- PtPdGeSi (Pmn21), (100) surface, 7.2 Å film: optB86b-vdW vacuum work function 4.83 eV
- chalcopyrite AgInTe2(110), film thickness 4.5 Å: DFT-r2SCAN calculated min. direct gap 1.986 eV; vs expt.: bulk AgInTe2 (I-42d): smallest direct gap = 1.12 eV (300 K, absorption)
- PbSnTe2(11-20) (#166), film thickness 4.6 Å: SevenNet-l3i5 (machine-learned potential) surface energy 0.15 J/m²
- Ga2Al3As5(11-20) (#8), film thickness 8.0 Å: SCAN IP 5.44 eV